## Pca2₁ HfO$_2$ with 3.12% Mg on cation sites, compensated by vacancies on 1.56% of O sites, (111) film at +1% biaxial strain, one quasi-random Hf31MgO63 cell, single domain, axis 1 the long one and 3 along the polarization as counted from fluorite
r2SCAN+rVV10 results
remark: not checked against measurements
piezoelectric strain coefficient d$_{33}$,f of a clamped thin film, normal to the film plane: -1.00 pm/V